{"compound": "SrIr2Si2", "space_group": "I4/mmm", "method": "HSE06 hybrid DFT", "calculated energy band gap [eV]": 0.00}
{"compound": "SnCd5SeTe5", "space_group": "Pm", "method": "HSE06 hybrid DFT", "calculated energy band gap [eV]": 0.81}
{"compound": "Ti6Cd2P", "space_group": "P-62m", "system": "using the Ti6Ga2P cell parameters", "method": "rSCAN", "calculated energy band gap [eV]": 0.00}
{"compound": "C20H10N2", "space_group": "P-1", "system": "at p = 2 GPa", "method": "RS-DDH", "calculated energy band gap [eV]": 1.93}
{"compound": "CsScTe2", "space_group": "P6_3/mmc", "system": "using the RbScTe2 cell parameters", "method": "evGW@r²SCAN", "calculated energy band gap [eV]": 2.39}
{"compound": "Ni5In2", "space_group": "Cccm", "system": "(001) in-plane biaxial strain of -3%", "method": "HSE06 hybrid DFT", "calculated energy band gap [eV]": 0.00}
{"compound": "GaB2NP2", "space_group": "P3m1", "method": "SOGGA", "calculated energy band gap [eV]": 0.95}
{"compound": "CdBH5", "space_group": "C2/c", "system": "-1.5% (001) biaxial strain, out-of-plane dimension fixed", "method": "DD-PBE0", "calculated energy band gap [eV]": 4.25}
{"compound": "AgCN", "space_group": "R3m", "system": "(11-20) in-plane biaxial strain of +1%", "method": "mTASK", "calculated energy band gap [eV]": 4.83}
{"compound": "Pd2AuTl", "space_group": "Fm-3m", "method": "WC", "calculated energy band gap [eV]": 0.00}
{"compound": "La2Fe2O3S2", "space_group": "I4/mmm", "system": "-1.2% uniaxial strain along [110]", "method": "r2SCAN meta-GGA", "calculated energy band gap [eV]": 0.00}
{"compound": "Sr2ZrTaO6", "space_group": "Fm-3m", "system": "uniaxial strain ε = -1.5% along [110]", "method": "OFR2", "calculated energy band gap [eV]": 0.00}
{"compound": "Co3NiAl2", "space_group": "Cm", "system": "(100) in-plane biaxial strain of +0.8%", "method": "r2SCAN meta-GGA", "calculated energy band gap [eV]": 0.00}
{"compound": "C2N2Te3", "space_group": "Pnma", "system": "at p = 1 GPa", "method": "evGW0@PBEsol", "calculated energy band gap [eV]": 2.82}
{"compound": "CuAgSbO3", "space_group": "Pc", "method": "evGW@r²SCAN", "calculated energy band gap [eV]": 2.43}
{"compound": "ordered In0.6Al0.4P0.6As0.4", "space_group": "R3m", "method": "TASK", "calculated energy band gap [eV]": 1.83}
{"compound": "HfCrCN", "space_group": "P3m1", "method": "HSE06 hybrid DFT", "remark": "not the ground state", "calculated energy band gap [eV]": 0.00}
{"compound": "ordered Mg0.2Hg0.8Se0.2Te0.8", "space_group": "Imm2", "method": "HSE06 hybrid DFT", "calculated energy band gap [eV]": 0.38}
{"compound": "Ti2Mo2Ru", "space_group": "I4/mmm", "system": "uniaxial strain ε = +2.4% along [100]", "method": "DFT (PBEsol)", "calculated energy band gap [eV]": 0.00}
{"compound": "Al2OTeCl2", "space_group": "Pmmn", "system": "at 1 GPa", "method": "v2-sregTM", "calculated energy band gap [eV]": 0.00}
{"compound": "ordered Li0.5Na0.5AlSe2", "space_group": "I-42m", "method": "TASK", "calculated energy band gap [eV]": 3.78}
{"compound": "Ba2InAsP", "space_group": "P21/m", "system": "at 0.5 GPa", "method": "HSE06 hybrid DFT", "calculated energy band gap [eV]": 0.00}
{"compound": "BiGa2AlN4", "space_group": "C2", "method": "HSE06 hybrid DFT", "calculated energy band gap [eV]": 1.05}
{"compound": "NbPt2Ni", "space_group": "I4/mmm", "system": "using the HfPt2Ni cell parameters", "method": "rev-vdW-DF2", "calculated energy band gap [eV]": 0.00}
{"compound": "γ-Ni2SiO4", "system": "(001) in-plane biaxial strain of +3%", "method": "DFT (PBEsol)", "calculated energy band gap [eV]": 0.65}
{"compound": "Lu3HfN4", "space_group": "Cmmm", "method": "HSE06 hybrid DFT", "calculated energy band gap [eV]": 0.00}
{"compound": "ordered LaCuAl0.5Ga2.5", "space_group": "Amm2", "system": "uniaxial strain ε = +1.2% along [001]", "method": "DFT (PBEsol)", "calculated energy band gap [eV]": 0.00}
{"compound": "HfVSi", "space_group": "P4/nmm", "method": "HSE06 hybrid DFT", "calculated energy band gap [eV]": 0.00}
{"compound": "Mg6CuGa2", "space_group": "P-62m", "method": "MS2", "calculated energy band gap [eV]": 0.00}
{"compound": "La7YO12", "space_group": "Pm", "system": "(001) in-plane biaxial strain of +0.8%", "method": "HSE06 hybrid DFT", "calculated energy band gap [eV]": 3.82}
{"compound": "VSiC2", "space_group": "P3m1", "system": "+1% uniaxial strain along [11-20]", "method": "HSE06 hybrid DFT", "calculated energy band gap [eV]": 0.00}
{"compound": "RaIrNiSe6", "space_group": "P312", "system": "using the RaIrPtSe6 cell parameters", "method": "HSE06 hybrid DFT", "calculated energy band gap [eV]": 0.00}